DFT results

Q: What does rev-vdW-DF2 give for the elementary step ZnF2* + * → ZnF* + F* on Rh(111)?
A: The length of the breaking Zn-F bond in the transition state is 2.40 Å, the ν‡ (magnitude of the imaginary frequency, fixed slab) is 64 cm^-1, the net Bader charge on the adsorbate in the activated complex is -0.43 e and the ZPE correction to the forward barrier is -0.01 eV.

Task: estimate the rev-vdW-DF2 result for the elementary step ZnF2* + * → ZnF* + F* on Ir(111).
Answer: length of the breaking Zn-F bond in the transition state 3.63 Å, ν‡ (magnitude of the imaginary frequency, fixed slab) 31 cm^-1, net Bader charge on the adsorbate in the activated complex -0.37 e and ZPE correction to the forward barrier 0.00 eV